First-principles data

Formula & Symmetry & Functional & Formation energy [eV/atom] \\
\hline
Rb2PdF3Br & Amm2 & OFR2 & -1.98 \\
NiCoO$_{2}$ & R-3m & DFT (PBEsol) & -0.91 \\